DFT results

- aqueous cleavage of the Si-Si bond of SiH2(OH)-SiH2BH3⁻ (a cluster model of boron-doped silicon) by F⁻, 3 added explicit waters, c(etchant) = 1 mol/L, along the associative path: r2SCAN-D4/SMD//B3LYP-D4 (remark: this method missed its lab check; continuum solvation is poor at so high a charge) ΔG‡(25 °C, largest rise from reactants or any earlier minimum) 115.2 kJ mol⁻¹, log10 of the reaction rate per bond in 1/s from the Eyring equation at 25 °C with 1 M etchant -7.4
- body-centered cubic niobium, Bᵢ migration, path: the lowest for long-range travel: RPBE (remark: an unconfirmed saddle) activation energy for migration 0.88 eV
- periclase (magnesium oxide), Rh replacing Mg, charge state +1, free-carrier scattering neglected: r2SCAN + T-matrix and Boltzmann transport (remark: this method missed its lab check on dopants that give free carriers; the defect's scattering is probably a little low) 300 K lattice thermal conductivity at a defect density of 1E17 cm-3 53.8 W/mK, κph (T = 300 K, n_def = 1 × 10¹⁸ cm⁻³) 53.6 W/mK, phonon thermal conductivity at 300 K and a defect density of 1 × 10¹⁹ cm⁻³ 51.8 W/mK, lattice thermal conductivity at 300 K for a defect concentration of 1 × 10²⁰ cm⁻³ 41.7 W/mK, κ_lat(300 K) at a defect concentration of 1×10²¹ cm⁻³ 20.7 W/mK
- Al(acac)Cl adsorbed on Al/Co-terminated CoAl(110), acac: acetylacetonate: rev-vdW-DF2 (remark: this method missed its lab check; the program warned about an electronic state) formation energy with Al(s), CH₄(g), H₂O(g), HCl(g) and H₂(g) as reference species 0.35 eV
- hydroxylated m-ZrO₂(1̄11) with 4.5 × 10¹⁴ bridging OH/cm², reaction C4H12NSi* + H2 → C4H13NSi + H* at a full inhibitor layer of bis(dimethylamino)dimethylsilane (bound by SiMe2(NMe2)2 + H* → SiC4H12N* + C2H7N; 2.3 per nm²), A = 1.33 nm² per cell: ωB97M-V//r2SCAN+rVV10 (remark: r2SCAN+rVV10 missed its lab check on layers' densities and losses) energy of the separated products relative to the separated reactants 2.28 eV
- amorphous Ta₂O₅ surface bearing 4.7 OH groups per nm², reaction O-H* + Mo(NtBu)2(NMe2)2 → O-Mo(NtBu)2(NMe2)* + HNMe2 (Mo(NtBu)2(NMe2)2 = bis(tert-butylimido)bis(dimethylamido)molybdenum), 1.27 nm² supercell, gas pressure 10 Pa: transition-state theory on r2SCAN+rVV10 (remark: not checked against measurements; a lower, reacted state exists; an upper limit; one patch of a glass that a learned potential made; the slab has a lower form) Arrhenius desorption energy E_des of the gaseous product, T = 250 °C 0.86 eV, log10 A (s⁻¹) for desorption of the gaseous product at 250 °C 18.4, common logarithm of k_des in s⁻¹ for the volatile product at 250 °C 10.1
- O migration toward the Al/Sc-terminated (111) face of Al₃Sc from just beneath it, least strongly bound atom of the O adlayer (4.6 nm⁻², 4 per cell), from its lowest-energy site within 2.15 Å below the surface to its lowest-energy adsorption site, other adatoms remaining on the surface: rev-vdW-DF2 + harmonic transition-state theory (remark: not checked against measurements) common logarithm of the first-order rate constant (s⁻¹) at 200 °C 11.6, common logarithm of the first-order rate constant (s⁻¹) at 300 °C 11.8, common logarithm of the first-order rate constant (s⁻¹) at 400 °C 12.0
- alpha-Al2O3 in R-3c, interstitial Fe, charge +3, spin 1/2, about Ci symmetry, nucleus: O with 1 Fe at 1.89 Å and 4 Al at 1.90 to 2.14 Å, 1.89 Å from the atom with the most spin, mean of 2 alike: r2SCAN on HSE06 geometries (remark: the sign means little, as η is near 1) quadrupolar coupling constant χ of oxygen-17 -3.10 MHz